Crystal; System; Theory; Remark; Segregation-induced change in GB specific resistance [fΩ m²]; Sharvin-corrected specific resistance [fΩ m²]; Mean electron reflection probability [%]; G/A (Landauer) [×10¹⁵ S/m²]
N at the Σ = 9 (114)[1-10] symmetric tilt grain boundary in fcc Ir; interstitial, 0.8 solute atoms per nm²; r²SCAN + Landauer transport; "this method missed its lab check on pure metals' clean boundaries; a lower structure may exist; may not be converged"; 0.001; 0.551; 53.0; 0.9613
Ta substituting for Al at the Σ5 (310)[001] symmetric tilt grain boundary in θ-CuAl2; 1.1 solute atoms per nm²; r²SCAN + Landauer transport; "this method missed its lab check on pure metals' clean boundaries; may include another fault beside the boundary; may not be converged"; 0.194; 0.696; 39.2; 0.5630
Ta at the Σ3 (112)[1-10] symmetric tilt grain boundary in fcc Rh; substituting for Rh, 2.83 solute atoms per nm²; LAK + Landauer transport; "the same calculation in r2SCAN missed its lab check on pure metals' clean boundaries; the solute hardly binds there; the solute's site lies off the boundary plane; may not be converged"; 0.136; 0.484; 53.0; 1.095
Mn substituting for Si at the (113) twin boundary in C54 TiSi2; 1.4 solute atoms per nm², with a the shortest axis and c the longest; PBEsol + Landauer transport; "the same calculation in r2SCAN missed its lab check on pure metals' clean boundaries; the solute changed the boundary's structure; may not be converged"; 0.31; 1.97; 54.1; 0.2753
Mn substituting for Ni at the (111) twin boundary in MnP-type NiSi; 2.63 solute atoms per nm²; r²SCAN + Landauer transport; "this method missed its lab check on pure metals' clean boundaries; what a magnetic solute adds depends strongly on the functional; may not be converged"; 0.3; 1.85; 53.1; 0.2870
Ta_Al substitutional defect at the Σ11 (113)/[1-10] symmetric tilt GB in L1₂ Al3Sc; 0.9 solute atoms per nm²; r²SCAN + Landauer transport; "this method missed its lab check on pure metals' clean boundaries; may not be converged"; -0.15; 1.59; 47.6; 0.2997
Mo-doped Σ9 (114)[1-10] symmetric tilt grain boundary in bcc W; substituting for W, 4.69 solute atoms per nm²; PBEsol + Landauer transport; "the same calculation in r2SCAN missed its lab check on pure metals' clean boundaries; may not be converged"; 0.040; 1.26; 54.6; 0.4325
S-decorated (21-31) twin boundary of hcp-Ru; interstitial, 3.21 solute atoms per nm²; r²SCAN + Landauer transport; "this method missed its lab check on pure metals' clean boundaries; may not be converged"; -0.005; 0.763; 53.6; 0.7025
Ti at the Σ9 (221)[1-10] symmetric tilt grain boundary in bcc Mo; substituting for Mo, 3.36 solute atoms per nm²; PBEsol + Landauer transport; "the same calculation in r2SCAN missed its lab check on pure metals' clean boundaries; may not be converged"; -0.057; 0.789; 49.4; 0.6262
H at the Σ5 (210)[001] symmetric tilt grain boundary in fcc Al; interstitial, 2.8 solute atoms per nm²; PBEsol + Landauer transport; "the same calculation in r2SCAN missed its lab check on pure metals' clean boundaries; may not be converged"; 0.037; 0.423; 38.7; 0.9151
Ru at the [001] Σ17 (410) symmetric tilt GB in fcc Cu; substituting for Cu, 3.79 solute atoms per nm²; PBEsol + Landauer transport; "the same calculation in r2SCAN missed its lab check on pure metals' clean boundaries; what a magnetic solute adds depends strongly on the functional; the functionals differ on the solute's moment; may not be converged; its magnetic state is unsure"; 0.406; 0.534; 37.8; 0.7080
Ta substituting for Al at the Σ3 (111)[1-10] symmetric tilt grain boundary in CsCl-type RuAl; 3.24 solute atoms per nm²; LAK + Landauer transport; "the same calculation in r2SCAN missed its lab check on pure metals' clean boundaries; the solute hardly binds there; the solute's site lies off the boundary plane; may not be converged"; -0.1; 1.43; 66.5; 0.4646